With harmonic transition-state theory on r2SCAN+rVV10//rev-vdW-DF2, we obtain for the reaction Ru(C2H5)F4* + H* → RuF4* + C2H6* on the Ru(0001) surface (remark: the same calculation in rev-vdW-DF2 missed its lab check on barriers; only an estimate, as no saddle converged) a lg(k_f/s⁻¹) at 200 °C, site-normalised, unit coverages of 0.7, a lg(k_f/s⁻¹) at 300 °C, site-normalised, unit coverages of 2.9, a lg(k_f/s⁻¹) at 400 °C, site-normalised, unit coverages of 4.5 and a log₁₀(k_−1/s⁻¹), reverse step, per site with θ = 1 for each reacting adsorbate, T = 300 °C of 4.2.

Calculations on the reaction Mo(Cp)* → Mo(cyclo[CCHCHCHCH])* + H* on Mo(110) with harmonic transition-state theory on r2SCAN+rVV10//rev-vdW-DF2 (remark: the same calculation in rev-vdW-DF2 missed its lab check on barriers; the barrier may be too low, as DFT didn't follow the whole path) yield a log₁₀ of the forward rate constant k_f (s⁻¹) at 200 °C of 6.5, a log₁₀ of the forward rate constant k_f (s⁻¹) at 300 °C of 7.7, a log₁₀ of the forward rate constant k_f (s⁻¹) at 400 °C of 8.6 and a log₁₀(k_−1/s⁻¹), reverse step, per site with θ = 1 for each reacting adsorbate, T = 300 °C of 3.7.